DFT results

tetragonal Mg2NiPd (space group P4/mmm) by DFT-HSE06 => volume per atom 14.8 Å³/atom
MoIrNiZn (space group I-4m2) by LAK => calculated VBM–CBM gap 0.00 eV
tetragonal CMn3Pt (space group P-4m2) by DFT-HSE06 (remark: doubtful) => DOS within ~0.4 eV of EF 0.291 states/eV per atom, largest single-site spin moment (m_max) 3.762 μ_B
orthorhombic Ag2CdSe2SiTe2 (space group Fmm2) by DFT-r2SCAN => volume per atom 28.6 Å³/atom
trigonal CNNb2Ta2 (space group P3m1), (0001) in-plane biaxial strain of -1% by optB86b-vdW => volume per atom 13.5 Å³/atom
A15 AuZr3 (space group Pm-3n) by DFT-PBEsol => bulk elastic modulus 130 GPa
BaMgSbH (space group P3m1) by PET-OMat-S (machine-learned potential) => enthalpy of formation -0.73 eV per atom
orthorhombic BiKLi2 (space group Pmmn) by DFT-HSE06 => unit cell dimension a 4.857 Å, b-axis length 7.185 Å, c lattice constant 6.662 Å, volumetric mass density 3.743 g/cm^3, ⟨dNN⟩ 3.024 Å, average distance from Bi to its 6 nearest neighbors 2.860 Å
orthorhombic Ca2S2Te2Th (space group Cmmm) by DFT-PBEsol (remark: doubtful: two programs disagree under PBEsol) => one-third of the trace of the high-frequency dielectric tensor 7.967, static refractive index n(0) averaged over directions 2.823
trigonal C3GeMoTi (space group P3m1), (0001) in-plane biaxial strain of -1.6% by DFT-r2SCAN => unit cell dimension a 3.291 Å, c lattice constant 15.91 Å, volumetric mass density 5.617 g/cm^3, ⟨dNN⟩ 1.992 Å, shortest Ge nearest-neighbour distance 1.990 Å, longest Ge–X distance (X = first-shell neighbor) 2.074 Å
trigonal Pt2Se7TeZr2 (space group P3m1) by r²SCAN+rVV10 => enthalpy of formation -0.99 eV per atom
orthorhombic Rh2TaZn (space group Pmmm) by DFT-HSE06 => transverse acoustic velocity vT in polycrystalline form 2.372 km/s, θD from elastic constants 323.9 K